HSE06-D3(BJ)//r2SCAN+rVV10 with a ωB97M-V cluster correction run on Si(111) terminated with one Cl per outermost Si atom, etch step (*Si)2SiCl2 + H(g) → (*Si)SiHCl2 + *Si• (H• breaking the Si-Si back bond; once the site has reacted with 1 Cl2), 1.15 nm² surface cell (remark: not checked against measurements; an adsorbed atom starts beneath the surface; includes the strain of a crowded layer) finished: ΔE_ads before reaction (negative if bound) = 0.02 eV
RPBE//r2SCAN+rVV10 run on α-cristobalite SiO2(101) with 4.9 single silanols per nm², reaction Ge-O-H* + InMe3 → Ge-O-InMe2* + CH4 (next cycle's ligand exchange; following O-H* + GeCl4 → O-GeCl3* + HCl and then O-GeCl3* + H2O → O-GeCl2(OH)* + HCl and then O-GeCl2(OH)* + H2O → O-GeCl(OH)2* + HCl and then O-GeCl(OH)2* + H2O → O-Ge(OH)3* + HCl; the grafted Ge is bonded to one O of the surface), 1.63 nm² cell (remark: not checked against measurements) finished: ΔE_ads of the pre-reaction complex (negative when bound) = 0.04 eV, reaction energy from separated reactants to separated products = -0.81 eV, ΔE from infinitely separated reactants to infinitely separated products for the best of the sites tested = -1.16 eV, reaction energy ΔEr before product desorption, referenced to the separated reactants = -0.76 eV, desorption energy of the gas-phase product = -0.05 eV